DFT results

formula, space group, functional, remark, net spin moment [Bohr magnetons per atom]
AgK2P, Cmcm, HSEsol, -, 0.00
iron(III) fluoride, R32, DFT (r2SCAN), -, 0.00
KScO2, I-42d, DFT (r2SCAN), -, 0.00
Ir2LaU, R-3m, DFT-PBE, -, 0.29
Mn4Al5Cr3O16, P2, r2SCAN+U, -, 0.04
B2Be3Ga2S9, P1, DFT (r2SCAN), -, 0.00
CaGdLiSn, F-43m, DFT (r2SCAN), -, 0.00
AuCsO, I4/mmm, DFT (r2SCAN), -, 0.00
CuSe3TiTl, Cmcm, hybrid DFT (HSE06), -, 0.00
magnesium indium sulfide, I-4, DFT (r2SCAN), -, 0.00
potassium copper trichloride, C2/m, hybrid DFT (HSE06), -, 0.00
CuLi3Mg2Se4, I-42m, hybrid DFT (HSE06), -, 0.00
CrCs2Se2, Ibam, r2SCAN+rVV10, -, 0.00
CaO5TiZr, Pmn2_1, DFT (r2SCAN), -, 0.00
AlGaTe5, I-4, DFT (r2SCAN), -, 0.00
CdCrF5, Immm, r2SCAN+U+rVV10, -, 0.00
LaRh2Si2, I4/mmm, DFT (r2SCAN), -, 0.00
BiTeI, P3m1, vdW-DF3-opt2, -, 0.00
CoNi3Ga, Cmmm, DFT (r2SCAN), -, 0.61
antimony(III) telluride, C2/m, r2SCAN+D4, -, 0.00
β-boron trioxide, -, r2SCAN+U, -, 0.00
UO2(OH)2·H2O, P2_1/m, r2SCAN+rVV10, -, 0.00
Cl4GdNa, P-1, DFT (r2SCAN), -, 1.17
strontium gallium tantalate, R-3, hybrid DFT (HSE06), -, 0.00
BCo6Mn6P5, P2_1/m, DFT (r2SCAN), -, 1.14
BaBe2N2, Pmc21, r2SCAN+rVV10, -, 0.00
Sm2ZnSb4, P-4m2, DFT (r2SCAN), 4f moments left out, 0.00
Mn3O6Ra, Cmcm, DFT (r2SCAN), -, 0.00
FGd2NO, P2/m, DFT (r2SCAN), -, 0.00
BiMg2O6P, Cmcm, DFT (r2SCAN), -, 0.00
Ge2Mn4Pt2Y, I4/mmm, r2SCAN+rVV10, -, 0.00
Rb3CuCl5, C2/c, r2SCAN+rVV10, the magnetic order is undecided, 0.11